amorphous Ga2O3, Sn on Ga's site / HSE06 hybrid DFT (remark: this method failed its lab check; a learned potential made the glass; often metastable) / standard deviation over sites of the +1/0 transition level above the valence band edge: 0.32 eV
amorphous 68In2O3·32Ga2O3 / r2SCAN+rVV10 (remark: a learned potential made the glass) / phonon heat capacity C_v(500 K) in the harmonic approximation: 0.453 J g⁻¹ K⁻¹ / phonon heat capacity C_v(600 K) in the harmonic approximation: 0.467 J g⁻¹ K⁻¹